Simulation summary

Within r2SCAN meta-GGA, the sodium erbium oxide NaErO2 [C2/c] is found to have a percent change of axes for 1 percent of volume (a) of 0.22, a percent change of axes for 1 percent of volume (b) of 0.20 and a percent change of axes for 1 percent of volume (c) of 0.38.
ZnSiF6 [R-3] (at T = 600 K) was studied in r2SCAN meta-GGA, where its lattice thermal conductivity equals 2.6 W/(m K), its isotopically pure lattice thermal conductivity equals 2.6 W/(m K), its lattice thermal conductivity in 100 nm grains equals 2.3 W/(m K), its lattice thermal diffusivity equals 0.75 mm²/s, its isochoric heat capacity equals 3.46 MJ/(m³ K) and its heat capacity weighted anharmonic linewidth percent of frequency equals 6.0.